{"formula": "CaGa3Al", "sg": "I4mm", "case": "(100) surface, 8.6 Å film", "xc": "LDA+SOC", "remark": "doubtful", "average DOS within approximately ±0.2 eV of the Fermi level [states/eV per atom]": 0.392}
{"formula": "Nb4 Ti1", "sg": "C2/m, #12", "case": "(1 0 0) slab, film 13.4 angstroms in thickness", "xc": "SG4", "average DOS within approximately ±0.2 eV of the Fermi level [states/eV per atom]": 1.397}
{"formula": "O5 Ru1 W1", "sg": "Pmma, #51", "case": "(1 0 0) slab, film 3.8 angstroms in thickness", "xc": "DFT (PBEsol)", "remark": "doubtful", "average DOS within approximately ±0.2 eV of the Fermi level [states/eV per atom]": 0.510}
{"formula": "Zr5RhZn4", "sg": "P4/mmm", "xc": "DFT (PBEsol)", "average DOS within approximately ±0.2 eV of the Fermi level [states/eV per atom]": 0.515, "Hill-averaged shear modulus GH [GPa]": 38.18, "modulus of elasticity (Hill average) [GPa]": 104.2, "C11 [GPa]": 160.1, "C12 [GPa]": 118.5, "C13 [GPa]": 110.1}